First-principles data

Q: What does r2SCAN meta-GGA give for the (001) Sr3CaCu4O8 surface (Pmmm, no. 47) (outermost layer SrO, subsurface CuO and CaO)?
A: The work function is 2.5 eV.

Q: What does r²SCAN+U give for the (011) surface of SrFe3(PO4)3 (Imma) (ending in Sr over 2 O, half a plane of Fe, O and 2 P)?
A: The tensile surface stress averaged over directions is -0.5 N/m.

Task: estimate the r²SCAN with HSE06 band edges result for Cl_O in Ti(SeO3)2 (P2_1/c, no. 14) (crystallographic site 4e at (0.1, 0.05, 0.75), synthesis conditions most favoring the defect) (remark: further charges may be stable).
Answer: formation energy with Fermi level in mid gap 0.98 eV

Q: What does r2SCAN meta-GGA give for the (001) MgHfZrPd surface (P4mm, no. 99) (outermost layer Zr, subsurface Hf)?
A: The work function is 3.7 eV.

Q: What does HSE06 hybrid DFT give for C_N–Be_B in BN (F-43m, no. 216)?
A: The binding energy (positive if they attract) (Be_B(-1) + C_N(+1) → Be_B–C_N(0)) is 1.54 eV, the binding energy (positive if they attract) (Be_B(-1) + C_N(0) → Be_B–C_N(-1)) is 0.41 eV and the binding energy (positive if they attract) (Be_B(-1) + C_N(-1) → Be_B–C_N(-2)) is -1.86 eV.

Task: estimate the HSE06 hybrid DFT result for a randomly mixed alloy of Al1.25Sc0.75O3 (R-3c, no. 167).
Answer: computed band gap with spin-orbit coupling 6.32 eV

Task: estimate the r2SCAN meta-GGA result for the (100) Er2ReB6 surface (Pbam, no. 55) (outermost layer B, subsurface a half-occupied layer of B and Er).
Answer: work function 4.1 eV

Q: What does r2SCAN meta-GGA give for a (210) slab of sanbornite (BaSi2O5) (outermost layer a half-occupied layer of O, subsurface O and Ba)?
A: The filled surface states above valence top is 0.60 eV, the empty surface states below conduction bottom is 0.73 eV and the tensile surface stress averaged over directions is 0.2 N/m.

Q: What does r²SCAN with HSE06 band edges give for La_Ba in 6H-Ba4Ta2O9 (P6_3/m, no. 176) (site 2b, x/a = 0, y/b = 0, z/c = 0) (remark: further charges may be stable)?
A: The emission width at 300 K (hole capture at charge 0) is 0.68 eV.

Q: What does r2SCAN meta-GGA give for a randomly mixed alloy of Sn0.5Ge0.5O2 (P4_2/mnm, no. 136)?
A: The energy of formation is -1.8 eV/atom.

Q: What does r²SCAN+rVV10 with HSE06 band edges give for Se_S in WSeS (P-6m2, no. 187) (under the most favorable growth conditions for the defect)?
A: The formation energy with Fermi level in mid gap is -0.05 eV.

Q: What does r2SCAN meta-GGA give for the (100) Cr3IrN surface (Pm-3m, no. 221) (outermost layer Cr2N, subsurface CrIr)?
A: The work function is 4.2 eV.

Q: What does r2SCAN meta-GGA give for the (001) Zr4CO surface (P2/m, no. 10) (outermost layer a half-occupied layer of O, subsurface Zr)?
A: The tensile surface stress averaged over directions is 0.5 N/m.

Q: What does r2SCAN meta-GGA give for He_i migration in tetragonal SnO (P4/nmm, no. 129) (q = 0)?
A: The migration barrier (within the (0 0 1) plane) is 0.54 eV and the upper bound on the migration barrier (in all three dimensions) is 1.79 eV.

Task: estimate the r2SCAN meta-GGA result for a (100) slab of kukharenkoite-(La) (Ba2La(CO3)3F) (outermost layer 2 O, subsurface O).
Answer: filled surface states above valence top 0.16 eV and tensile surface stress averaged over directions 1.0 N/m

Q: What does r2SCAN meta-GGA give for the (110) rutile MgF2 surface (P4_2/mnm, no. 136) (outermost layer F, subsurface Mg2F2, from the bulk band edges)?
A: The electron affinity is 2.2 eV.

Q: What does r²SCAN+rVV10 with HSE06 band edges give for V_Se in AgIn2PSe2 (I-4m2, no. 119) (under the most favorable growth conditions for the defect)?
A: The formation energy with Fermi level in mid gap is 1.59 eV.

Task: estimate the r2SCAN meta-GGA result for the (0001) AlB2 surface (P6/mmm, no. 191) (outermost layer Al, subsurface 2 B).
Answer: work function 4.4 eV

Q: What does r2SCAN meta-GGA give for the (100) Ba(NO3)Cl surface (Pnma, no. 62) (outermost layer O, subsurface a half-occupied layer of N, 2 O, Cl and Ba, from the bulk band edges)?
A: The electron affinity is 4.7 eV.

Q: What does r2SCAN meta-GGA give for the (111) CsCl-type LaIn surface (Pm-3m, no. 221) (outermost layer La, subsurface In)?
A: The work function is 2.5 eV.

Task: estimate the HSE06 hybrid DFT result for ordered CdBr1.5Cl0.5 (Pm, no. 6).
Answer: computed layer band gap 4.62 eV

Task: estimate the r²SCAN+rVV10 with HSE06 band edges result for Se_Cd in ordered Cd0.5Zn0.5Se (P3m1, no. 156) (remark: further charges may be stable).
Answer: unpaired electrons (charge +2) 0.00, unpaired electrons (charge +1) 1, unpaired electrons (charge 0) 0.00 and unpaired electrons (charge -2) 0.00

Task: estimate the r2SCAN meta-GGA result for the (01-12) Ti3Ni4Zn surface (R-3m, no. 166) (outermost layer Ni, subsurface 2 Ti and, on the other side, outermost layer Ni, subsurface TiZn).
Answer: mean surface energy 2.17 J/m² and mean tensile surface stress averaged over directions 2.2 N/m

Task: estimate the HSE06 hybrid DFT result for H_i in ordered In0.25Al0.75N (Cm, no. 8).
Answer: transition level above valence band (+1/-1) 2.64 eV and transition level below conduction band (+1/-1) 0.86 eV